DFT results

DFT-HSE06 run on dangling bond of Ge3≡Ge• type near the Ge(001)/GeO₂ interface, 1.5 Å into the Ge from interface 2, total charge +1, reaction: Ge-H + H on an anion → bare Ge + H2 (remark: one path at one site in one model; the end is hardly a minimum; not checked against measurements) finished: FS energy vs. bare neutral DB, H₂(g) and a hole at the Ge VB edge = 0.56 eV